| compound | system | method | remark | result |
|---|---|---|---|---|
| scission of the hafnium–oxygen bond of Hf(OH)3-OTi(OH)3, a cluster model of doped or mixed HfO2, by H3PO4 in water | 3 further explicit waters, etchant at 1 mol/L, a path on which the metal first binds the new group | LC-ωPBE-D3(BJ)/SMD//B3LYP-D4 | this method missed its lab check; the change with temperature is unreliable; the metal has fewer neighbors than in many solids, so may react far more easily than its film; the metal may hold too few waters; ωB97M-V's barriers on metals are below measured ones; forms with a further bridge, which can be much lower, were left out | log₁₀(k_TST/s⁻¹) per bond (80 °C, [etchant] = 1 M) 3.1; log₁₀(k_TST/s⁻¹) per bond (160 °C, [etchant] = 1 M) 4.6 |
| amorphous mixed oxide of indium, gallium and zinc in the atomic proportions 2:1:2 | O atom (bonded to 2 Ga and 2 Zn; 2.88 Å from the defect) at an O vacancy holding one H (charge +1; as H on metal; the missing O was bonded to 1 In, 1 Ga and 1 Zn; nearest metals Ga at 1.9 Å, Zn at 2.2 Å, Zn at 2.7 Å, In at 3.0 Å and Ga at 3.7 Å) | r2SCAN | not checked against measurements; a learned potential made the glass; without the cell's charged background, about 0.2 eV higher per unit of positive charge; with the core hole its sign may differ | ΔEB(O 1s, initial state) with respect to the pristine-film O average 0.28 eV; defect-induced initial-state shift in the O 1s binding energy of the same atom 0.13 eV |
| heavily doped SiGe (F-43m) with 1.56% substitution of Ge by Be ([Be] = 3.7×10²⁰ cm⁻³) | ordered alloy, periodic array of neutral dopants, at the undoped r2SCAN lattice | r2SCAN | not checked against measurements | mean Δa/a0 (free cell) -0.121 %; ratio of linear lattice strain to dopant concentration, ε/N -3.30 Å3; computed strain-only band gap change ΔEg on doping -0.006 eV |
| (0001)-oriented α-quartz (SiO2) with 9.7 × 10¹⁴ geminal surface hydroxyls per cm² | etch step (*O)2SiCl2 + HCl(g) + H2O(g) → (*O)SiCl3 + *OH + H2O(g) (HCl breaking the Si-O back bond, with H2O as the proton's relay), 1.44 nm² cell | transition-state theory on r2SCAN+rVV10 | this method missed its lab check on barriers; a lower path may exist; a proton is already shared or passed in the adsorbed state | common logarithm of the rate coefficient in s⁻¹ for crossing the barrier from the adsorbed state at 25 °C -24.4; common logarithm of the rate coefficient in s⁻¹ for crossing the barrier from the adsorbed state at 250 °C -9.1; common logarithm of the rate coefficient in s⁻¹ for crossing the barrier from the adsorbed state at 600 °C -1.0 |
| solid Mo(C4H7)(C5H5)(CO)2 (C4H7 has SMILES C=C([CH2-])C) | molecular crystal, space group P21/c, 4 formula units per primitive cell, hypothetical packing copied from the Cr analogue | r2SCAN-D4//rev-vdW-DF2 | the same calculation in rev-vdW-DF2 missed its lab check on differences between like compounds | sublimation enthalpy ΔH_sub at 298 K 88.7 kJ/mol |
| nitrogen vacancy near the interface of (0001)-oriented GaN with Al2SiO5 | 0.8 Å into the GaN from interface 2, the N face, (000-1), of GaN against Al2SiO5 | r2SCAN | one site in one model; shallow levels aren't counted; includes a wider rearrangement of the stack | energetically favoured charge state with EF at the top of the GaN valence band 3 e; stable charge state for the Fermi level at the GaN conduction band minimum 1 e |
| fifth transition state in the aqueous cleavage of the Si-N bond of Si(NHSiH3)2(NH2)-NHSiH3 (a cluster model of silicon nitride) by water (helped by NH3) | 3 further explicit waters, etchant at 1 mol/L, associative path; at this point: Si-N breaks | B3LYP-D4/C-PCM | - | length of the Si–N bond to the leaving group 2.375 angstrom; imaginary frequency magnitude 140 cm^-1 |
| gas-phase dissociation S(OtBu)2⁻ → S(OtBu)⁻ + OtBu | - | ωB97M-V//ωB97X-D3(BJ) | not checked against measurements | 0 K dissociation energy 1.19 eV |